Calculated properties

[DFT (r2SCAN)] zirconium digermanide (ZrGe₂) [Cmcm], Ca in dilute solid solution (remark: it replaces Zr): heat of solution at saturation = 0.67 eV, change of volume = 6.6 Å³ per solute atom